{"compound": "monoclinic HfO2", "space_group": "P21/c", "system": "N on O's site next to Sr on Hf's site, charge +2, spin 1/2, on the O site with 3 Hf at a mean 2.08 Å, about C1 symmetry, nucleus: O with 4 Hf at 2.09 to 2.28 Å, 2.43 Å from the atom with the most spin", "method": "HSE06", "isotropic part of the ¹⁷O hyperfine tensor [MHz]": -11.6, "A_dip(¹⁷O) (A∥ = A_iso + 2A_dip) [MHz]": -3.34, "e²qQ/h for ¹⁷O [MHz]": -1.01, "quadrupole asymmetry parameter": 0.29, "spin density integrated over the atom's Voronoi cell [electrons]": 0.018, "PAW-sphere s spin population of the atom [electrons]": 0.001}